DFT results

Calculations on CsCa₂NaCl₆ [R3, rhombohedral] (at the lattice parameters of NaSr₂CsCl₆) with DFT-PBEsol (remark: without LO-TO splitting) yield a highest zone-center phonon of 226 cm-1.
With PBE0-1/3+SOC, we obtain for Cs₃H₂F [Immm, orthorhombic] a calculated band gap of 5.1 eV.
With PBEsol+DMFT, we obtain for ZrTiTe4 [P2/m] (-2% uniaxial strain along [001]) a largest lasting moment of a d shell in the paramagnet of 0.111 μB, a largest instantaneous moment of a d shell of 1.541 μB and a mass enhancement of the quasiparticles of 1.096.
Calculations on LuTaN2O [Ima2] (on the lattice of LaTaN2O) with DFT-PBEsol yield a static dielectric constant of 134.
With DFT (r2SCAN), we obtain for Al₄GaPAs₄ [Imm2, orthorhombic] a formation energy of -0.6 eV/atom.
Calculations on AlHgRbF₆ [P312, trigonal] with HISS+SOC yield a volume of 18 Å³/atom.
Calculations on ordered Hf₀.₅Zr₀.₅O₂ [Pc, monoclinic] with DFT (r2SCAN) yield a formation energy of -3.8 eV/atom.
With SevenNet-l3i5 (machine-learned potential), we obtain for 2-manganese tetraphosphide a formation energy of -0.4 eV/atom.